Q: What does r²SCAN on HSE06 geometries give for a Rh_Si center in 3C-carborundum (space group F-43m, No. 216) (3C polytype, charge -1, spin 1, about Cs symmetry, nucleus: C with 4 Si at 1.88 to 1.90 Å, 4.76 Å from the atom with the most spin, mean of 4 alike, the lower in isotropic coupling's size of 2 such) (remark: the ground state is unsure; in a test radical the isotropic part was over 25% off the all-electron value)?
A: The A_iso(¹³C) is 6.72 MHz and the b(¹³C) (where A∥ = a + 2b) is 0.35 MHz.

Task: estimate the DD-PBE0 on HSE06 geometries result for Al on C's site next to B on C's site in C (space group Fd-3m) (charge +1, spin 1/2, about Cs symmetry, nucleus: C with 3 C at 1.50 to 1.52 Å and 1 Al at 1.80 Å, 2.88 Å from the atom with the most spin, mean of 2 alike) (remark: probably depends on the cell's size).
Answer: A_iso(¹³C) 5.14 MHz, b(¹³C) (where A∥ = a + 2b) 6.52 MHz and integrated spin magnetization in the atom's Voronoi volume 0.049 electrons